Calculated properties

With r2SCAN, we obtain for Mg2SeS (P-4m2) a bulk over shear modulus of 2.81, a longitudinal sound speed of 5.44 km/s, a transverse sound speed of 2.67 km/s, a mean sound speed of 3.00 km/s, a Debye temperature of 308 K and a minimum lattice thermal conductivity of 0.71 W/(m K). Calculations on Co3 Si7 (Im3̄m, No. 229) with r2SCAN yield a bulk over shear modulus of 1.53, a longitudinal sound speed of 8.32 km/s, a transverse sound speed of 4.92 km/s, a mean sound speed of 5.45 km/s, a Debye temperature of 702 K and a minimum lattice thermal conductivity of 1.9 W/(m K). Calculations on Au2 Pd8 Te1 (Immm, No. 71) with r2SCAN yield a resistivity times mean free path along worst axis of 18.0 ×10⁻¹⁶ Ω m². Calculations on ordered In₀.₅Ga₀.₅F₂ (Cmcm, No. 63) with r2SCAN yield an electrons per atom (filled shells, Ga 4p) of 0.6, a band centre from the valence band top (filled shells, Ga 4p) of -5.93 eV, an electrons per atom (filled shells, F 2p) of 5.6 and a band centre from the valence band top (filled shells, F 2p) of -4.53 eV.